First-principles data

## wurtzite GaN [P63mc], S on N's site next to a vacancy of N, charge +1, spin 1/2, about C1 symmetry
DFT-HSE06 results
net unpaired spin on all gallium atoms combined: 0.64 electrons
net unpaired spin on all nitrogen atoms combined: 0.36 electrons
net unpaired spin on all sulfur atoms combined: 0.00 electrons

## InGaZnO4 [No. 10], Zn_Ga-Li_Zn associate, row-ordered Ga/Zn, q = -1, S = 1/2, approximately C1 symmetry
DD-PBE0 on HSE06 geometries results
net unpaired spin on all gallium atoms combined: 0.00 electrons
net unpaired spin on all indium atoms combined: 0.00 electrons
net unpaired spin on all lithium atoms combined: -0.01 electrons
net unpaired spin on all oxygen atoms combined: 1.01 electrons
net unpaired spin on all zinc atoms combined: 0.00 electrons

## β-Ga2O3 [C2/m], Li on Ga's site, charge +1, spin 3/2, on the Ga site with 4 O at a mean 1.84 Å, about Cs symmetry
DD-PBE0 on HSE06 geometries results
remark: the ground state is unsure
net unpaired spin on all gallium atoms combined: -0.06 electrons
net unpaired spin on all lithium atoms combined: -0.01 electrons
net unpaired spin on all oxygen atoms combined: 3.06 electrons